Computed values

At the optB88-vdW on rev-vdW-DF2 geometries level, an ordered monolayer of the alkyne C20H38 (C-H* + R-C≡CH → C-CH=CHR*, R = octadecyl) on H-terminated diamond(111), with one H on each top C atom (4.56 molecules per nm², 1 per cell) (remark: this kind of calculation missed its lab check; such changes were mostly too negative) shows a coating-induced work function change Δφ from the vacuum level shift under flat-band conditions of -0.48 eV.

According to r2SCAN with HSE06 band edges + a polaron self-interaction correction, K on Al's site in Al7BN8 (space group Cm) (an ordered alloy, on the 4b site with 4 N neighbours at a mean 1.90 Å) (remark: a lower state may be missing) has a zero-phonon line for electron capture in charge state -1 of 2.69 eV, a lattice relaxation energy for electron capture by the -1 charge state of 0.79 eV, a mean phonon energy ħω for electron capture at q = -1 of 81 meV, a lower-bound Huang-Rhys factor for capture of an electron by the defect with charge -1 of 9.8, a classical electron capture barrier for charge state -1 of 1.14 eV and a luminescence band width at 300 K for capture of an electron by the defect with charge -1 of 0.62 eV.